Mg-Be-Al compound Mg2BeAl3 (#194) | r2SCAN | magnetization M 0.00 μB per atom
NiBeSi (nickel beryllium silicide) (#131) | r2SCAN | magnetization M 0.00 μB per atom